Simulation summary

compound  symmetry  system  functional  remark  lowest zone-center optical phonon frequency (negative if imaginary) [cm^-1]
ZrTi2N3  No. 164  -  DFT-LDA  -  174.8
LiNbO3-type MgSnO3  -  uniaxial strain ∥ [0001]: -3%  PET-OMat-S (machine-learned potential)  -  184.8
GaAl3Se6  No. 148  -  SevenNet-l3i5 (machine-learned potential)  -  65.70
YSc2InN4  No. 139  shear strain of +6.75% between the [110] and [001] directions  r²SCAN  doubtful: two programs disagree under PBEsol  123.6